Simulation summary

Formula	Symmetry	Case	Theory	Remark	Result
InGaZnO4	P2/m	Al on Zn's site next to interstitial O, with its cations ordered, net spin 0 μB at charge +1 and 1 μB at charge 0, in a metastable form at charge +1	DD-r²SCAN	a lower electronic state was found; one charge is never the lowest (negative U); from an extrapolated curve; such values missed their lab check	reorganization energy in charge state 0, from the optimized geometry of charge state +1 3.88 eV; S_HR in charge state 0, from the geometry of charge state +1 100
amorphous InGaZnO_x (In/Ga/Zn molar ratio 1/1/4)	-	O atom (neighbours Ga at 1.82 Å (which has 4 O), Zn at 1.90 Å (3 O), Zn at 1.95 Å (4 O); 3.13 Å from the defect) at an O vacancy (charge 0; the missing O was bonded to 3 Zn; nearest metals Zn at 1.6 Å, Zn at 1.7 Å, Zn at 2.1 Å, Zn at 3.0 Å and Zn at 3.0 Å)	LAK on r²SCAN geometries	such values missed their lab check; a learned potential made the glass; the sign means little, as η is near 1	oxygen-17 quadrupolar coupling C_Q -4.30 MHz; asymmetry η_Q of the quadrupole coupling tensor 0.91